CeScSi (space group I4/mmm, No. 139) by GGA-PBEsol (remark: doubtful) => net spin moment 0.34 μB per atom
Ti₂MoGe₂ (100) (space group P4/mbm, No. 127), film 13.2 angstroms in thickness by DFT-LDA (remark: doubtful: it includes the strain energy of another functional's geometry) => surface energy 2.63 J m⁻²
CrNi₄ (110) (space group I4/m, No. 87), film 7.8 angstroms in thickness by GGA-PBEsol => calculated bandgap energy 0.00 eV
WPd₃ (space group Pmmn, No. 59) by GGA-PBEsol => Debye temperature ΘD from the average sound velocity 355.8 K
Cr3N2, (0001) film, about 7 Å thick, with O for the outermost N by GGA-PBEsol => vacuum work function 5.18 eV
Cu₂Cr₃SbS₈ (space group R-3m, No. 166) by PBEsol+DMFT => highest long-lived on-site d-electron moment in the paramagnetic (PM) phase 3.085 μ_B, maximum short-time (τ = 0) d-shell moment 3.318 μ_B
Ga₅Al₂As₇ (space group Imm2, No. 44), neutral missing aluminum atom (v_Al), calculated in a cell of 28 atoms by HSE (remark: doubtful) => calculated widest DOS gap near the Fermi level EF 0.737 eV, net spin magnetic moment per cell 0.251 μ_B, maximum site-projected spin moment 0.094 μ_B
B19 WIr (110), film 3.5 angstroms in thickness by HSE => vacuum work function 4.57 eV
Sc₃ZnO (space group P6₃/m, No. 176), neutral carbon interstitial defect (Cᵢ), pure-element reservoirs, 30-atom supercell by optB88-vdW (remark: doubtful: it includes the strain energy of another functional's geometry) => formation energy E_f -0.37 eV
ordered Cd₀.₅Zn₀.₅O (space group R3m, No. 160), neutral zinc on the cadmium site (Zn_Cd) (site 2 of 2), calculated in a cell of 32 atoms by r²SCAN => calculated widest DOS gap near the Fermi level EF 0.328 eV, calculated highest occupied to lowest unoccupied eigenvalue gap 0.328 eV
TeAsCl (space group P3m1, No. 156), atomically thin sheet, 2 layers thick by MS0 => average electron effective mass 0.21 m₀
Mn₆CN₂ (11-20) (space group P-31m, No. 162), film 4.7 angstroms in thickness by HSE (remark: doubtful: it includes the strain energy of another functional's geometry) => surface energy 1.33 J m⁻²
ordered MnAl₀.₅Ga₂.₅ (space group C222, No. 21) by r²SCAN => VRH Poisson's ratio 0.295, longitudinal sound velocity vl (polycrystalline) 4.179 km s⁻¹, polycrystalline shear wave velocity 2.254 km s⁻¹, Debye temperature ΘD from the average sound velocity 302.5 K
Pd₂Te₃ (11-20) (space group R-3m, No. 166), film 8.1 angstroms in thickness by r²SCAN+rVV10 => D(E) averaged from about 0.2 eV below to about 0.2 eV above EF 0.465 states/eV per atom
Y₂NBi (space group P4/nmm, No. 129) by MACE-MPA-0 (machine-learned potential) => shear modulus (VRH average) 32.51 GPa, VRH Young's modulus 85.59 GPa, second-order elastic constant C11 126.0 GPa, second-order elastic constant C12 103.6 GPa, second-order elastic constant C13 27.03 GPa, second-order elastic constant C33 140.9 GPa
SrY₄Se₅ (space group R-3m, No. 166), neutral missing yttrium atom (v_Y) (site 1 of 2), pure-element reservoirs, 30-atom supercell by r²SCAN => formation energy E_f 0.64 eV
Ga₆NP₂As₃ (space group C2, No. 5), neutral arsenic on the phosphorus site (As_P) (site 2 of 2), calculated in a cell of 36 atoms by GAM => calculated widest DOS gap near the Fermi level EF 0.627 eV, calculated highest occupied to lowest unoccupied eigenvalue gap 0.627 eV
ScAg₃As₂O₇N (space group Cm, No. 8), two dopants in close proximity by GGA-PBEsol (remark: doubtful) => calculated widest DOS gap near the Fermi level EF 0.624 eV
Ba4ScNb3O12 (space group Im-3m), neutral O vacancy (next to 1 Nb and 1 Sc), 40-atom cell by GGA-PBEsol => D(E) averaged from about 0.4 eV below to about 0.4 eV above EF 0.299 states/eV per atom
Rb₂PdO₂ (space group Immm, No. 71), nitrogen substitutional on oxygen (N_O), on 1 of 14 sublattice sites by SevenNet-0+D3(BJ) (machine-learned potential) => ΔE_sub 3.42 eV
Cs₂PbCl₂Br₂ (space group I4/mmm, No. 139) by r²SCAN+SOC => average electron effective mass 0.33 m₀
TaMo₅ (11-20) (space group P-3m1, No. 164), film 4.5 angstroms in thickness by r²SCAN => mean distance to the closest neighbouring atom 2.567 Å, film thickness t from the outermost nuclear positions 2.259 Å, shortest interatomic distance 2.545 Å
InAl₂Sb₃ (100) (space group C2, No. 5), film 20.0 angstroms in thickness by HSE12 => electron affinity (EA) 3.75 eV
CrRu₃Al₂ (space group Cmmm, No. 65) by rev-vdW-DF2 (remark: doubtful: it includes the strain energy of another functional's geometry) => E_f -0.43 eV/atom